Calculated properties

## Ti4C3Bi (space group R-3m)
DFT (r2SCAN) results
remark: the magnetic order is undecided
largest atomic moment: 0.26 μB
magnetisation: 0.00 T
size of the spin polarisation at Fermi level: 0.00 %
lead of parallel spins over the best other order: -1 meV per magnetic atom